First-principles data

DFT-r2SCAN run on BaZn3Al2 [Cmcm] finished: electric field gradient V_zz at Ba = -5.74 ×10²¹ V/m², asymmetry parameter η of the Ba EFG tensor = 0.85, Ba quadrupolar coupling constant C_Q (absolute value) = 32.8 MHz, highest-frequency Ba NQR line = 18.3 MHz, electric field gradient V_zz at Al = -0.52 ×10²¹ V/m², asymmetry parameter η of the Al EFG tensor = 0.89
DFT-r2SCAN run on Sr2Cu2PuS5 [C2/m] finished: 3d-projected electron count per Cu site in the occupied bands = 9.7, centre of gravity of the occupied Cu 3d states with respect to the top of the valence band = -2.19 eV, 6d-projected electron count per Pu site in the occupied bands = 2.5, 5f-projected electron count per Pu site in the occupied bands = 5.1, centre of gravity of the occupied Pu 5f states with respect to the top of the valence band = -1.60 eV, 3p-projected electron count per S site in the occupied bands = 4.9
DFT-r2SCAN run on Rh4Zn3Ga [I4/mmm] finished: imaginary dielectric function ε_2 (interband only) at 0.5 eV = 20, imaginary dielectric function ε_2 (interband only) at 0.75 eV = 13, imaginary dielectric function ε_2 (interband only) at 1 eV = 12, imaginary dielectric function ε_2 (interband only) at 1.25 eV = 11, imaginary dielectric function ε_2 (interband only) at 1.5 eV = 10, imaginary dielectric function ε_2 (interband only) at 2 eV = 13
DFT-r2SCAN run on Y3ZnGa3Sn2 [P-62m] finished: DOS at E_F with SOC = 0.37 per eV per atom